DFT results

Calculations on boron trapped by the titanium vacancy in AlTi$_{2}$C (P6$_{3}$/mmc, no. 194) (B coordinated by 3 C, vacancy formation energy included, B from B$_{2}$H$_{6}$ releasing H$_{2}$, removed Ti referenced to elemental Ti) with r2SCAN+rVV10 on rescaled r2SCAN geometries (remark: not checked against measurements) yield a heat of solution without zero-point correction of 4.08 eV and an energy of dissolution (r2SCAN ZPVE included) of 3.75 eV. Calculations on the etch step PF3(g) → F (on 1 Hf) + PF2 (on 2 Hf and 1 O) (PF3 breaking its P-F bond) on bare ($\bar{1}$11) surface of monoclinic HfO$_{2}$ (lateral cell area of 1.31 nm²) with r2SCAN+rVV10 (remark: the saddle covers only a later part of the step) yield a Bader charge of the reacting Hf at the TS of 2.75 e, a Bader charge of the reacting O at the TS of -1.53 e, a Bader charge of the reacting P at the TS of 2.35 e and a Bader charge of the reacting F at the TS of -0.74 e. Calculations on Ni$_{i}$ in cubic perovskite TiSrO$_{3}$ (using elemental reference phases for the atomic chemical potentials) with r2SCAN with HSE06 band edges (remark: a lower state may be missing; not checked against measurements) yield a formation energy (E$_{F}$ = E$_{g}$/2) of 1.22 eV and an energetically most favorable charge state, Fermi level halfway between VBM and CBM of 2 e. With rev-vdW-DF2//r2SCAN+rVV10, we obtain for the reaction O-H* + MoOCl4 → O-MoCl4(OH)* (addition across a double bond) on α-cristobalite SiO$_{2}$(101) surface with a single-silanol density of 4.9 nm⁻² (1.63 nm² slab cell) (remark: not checked against measurements; a higher saddle may lie on the way) a transition-state energy relative to the adsorbed state of 1.05 eV, a relative energy of the transition state (zero = separated reactants) of 0.29 eV, an E$_{a}$,rev of 0.59 eV and an overall kinetic barrier (largest cumulative energy climb between any state and a later one) of 1.05 eV. Calculations on tin at the Σ17 (530)[001] symmetric tilt boundary of bcc Mo (0.87 nm² per solute atom) with r2SCAN meta-GGA (remark: not checked against measurements) yield a solute segregation energy at the fracture surface, lowest-energy site of both surfaces, relative to a substitutional site in bulk Mo (negative means attraction to the surface) of -2.88 eV. With DFT (PBEsol), we obtain for the band of the antisymmetric B-H stretch of BH2 bonded to Ge and Si (one mode per cell) at the reacting site after the step BH3(g) → BH2* + H* (at the two atoms of one dimer (bare Si and bare Ge)) on otherwise H-passivated Si(001)-(2×1) surface (lateral cell size 2.4 nm²) (remark: not checked against measurements; the product may have lower forms) an absolute IR intensity A per cell (E-field perpendicular to the surface) of 0.0 km/mol. Calculations on O-doped wurtzite GaN with O on 6.25% of anion sites and charge-compensating vacancies on 2.08% of cation sites (stress: 0, cell: Ga$_{47}$N$_{45}$O$_{3}$, polarization switching: homogeneous, path: via layered hexagonal) with DFT (PBEsol) (remark: the same calculation in r2SCAN+rVV10 missed its lab check; real films switch at far lower fields) yield an intrinsic coercive field from the maximum slope of the switching path, forward of 39.0 MV/cm and a backward-switching intrinsic E$_{c}$, from the steepest gradient of the energy–polarization path of 39.0 MV/cm. Calculations on dissolved Pd in RuAl (Pm-3m) (rich limits set by the pure elements or spontaneous vacancies, ignoring other compounds) with PBEsol on r2SCAN geometries (remark: the same calculation in r2SCAN missed its lab check) yield an activation energy for Ru-vacancy-mediated diffusion at equilibrium under Ru-rich conditions, referenced to the most stable site of 4.10 eV and an equilibrium E$_{a}$ for Ru-vacancy-assisted diffusion from the ground-state site, Al-rich of 2.85 eV.